DFT results

Calculations on the gas-phase dissociative ionization e⁻ + SiMe2(iPr) → SiMe(iPr)⁺ + CH3 + 2 e⁻ with CCSD(T)//ωB97X-D3(BJ) (remark: not checked against measurements) yield a thermochemical threshold E_th(0 K) of 10.29 eV.
With B2GP-PLYP-D3(BJ)//ωB97X-D3(BJ), we obtain for dissociative electron ionisation of an isolated SeCl₃ molecule giving neutral SeCl₂, Cl⁺ and 2 outgoing electrons (remark: not checked against measurements) a thermochemical threshold E_th(0 K) of 13.94 eV.
With r²SCAN-D4//ωB97X-D3(BJ), we obtain for the gas-phase dissociative electron attachment e⁻ + GaI2 → GaI⁻ + I (remark: not checked against measurements) a thermochemical threshold E_th(0 K) of 0.67 eV.
With CCSD(T)//ωB97X-D3(BJ), we obtain for the gas-phase dissociative electron attachment e⁻ + Si(NEt2) → Si⁻ + NEt2 (remark: not checked against measurements) a thermochemical threshold E_th(0 K) of 2.50 eV.
With B2GP-PLYP-D3(BJ)//ωB97X-D3(BJ), we obtain for the gas-phase dissociative ionization e⁻ + SnCl2(NMe3) → SnCl(NMe3)⁺ + Cl + 2 e⁻ (remark: not checked against measurements) a thermochemical threshold E_th(0 K) of 10.00 eV.
Calculations on O⁻ formation from gaseous IrO₂Br by electron-induced ion-pair dissociation, leaving IrOBr⁺ with ωB97M-V//ωB97X-D3(BJ) (remark: not checked against measurements; unsure, as CCSD(T) disagrees) yield a thermochemical threshold E_th(0 K) of 13.06 eV.
Calculations on the gas-phase dissociative ionization e⁻ + MeNH2 → CH3 + NH2⁺ + 2 e⁻ (parent molecule: methylamine) with ωB97M-V//ωB97X-D3(BJ) yield a thermochemical threshold E_th(0 K) of 14.69 eV.
With B2GP-PLYP-D3(BJ)//ωB97X-D3(BJ), we obtain for the reaction TaF₅(PH₃)(g) + e⁻ → TaF₄(PH₃)⁻(g, weakly bound fragment complex) + F(g) (remark: not checked against measurements) a thermochemical threshold E_th(0 K) of 4.64 eV.
Calculations on the gas-phase dissociative ionization e⁻ + SiH(OEt) → Si(OEt)⁺ + H + 2 e⁻ with ωB97M-V//ωB97X-D3(BJ) (remark: not checked against measurements) yield a thermochemical threshold E_th(0 K) of 9.13 eV.
Calculations on the gas-phase electron-impact reaction e + GeH₂Br → GeH₂⁺ + Br + 2e with the cation as loosely bound fragments with B2GP-PLYP-D3(BJ)//ωB97X-D3(BJ) (remark: not checked against measurements) yield a thermochemical threshold E_th(0 K) of 11.23 eV.
Calculations on the gas-phase ion-pair formation e⁻ + ZrCp(NMe2) → ZrCp⁺ + NMe2⁻ + e⁻ with ωB97M-V//ωB97X-D3(BJ) (remark: not checked against measurements) yield a thermochemical threshold E_th(0 K) of 8.69 eV.
Calculations on the gas-phase dissociative ionization e⁻ + Ni(CO)2(OH2) → Ni(CO)(OH2)⁺ + CO + 2 e⁻ with ωB97M-V//ωB97X-D3(BJ) (remark: not checked against measurements; unsure, as CCSD(T) disagrees; the double hybrid and the other functionals disagree) yield a thermochemical threshold E_th(0 K) of 7.38 eV.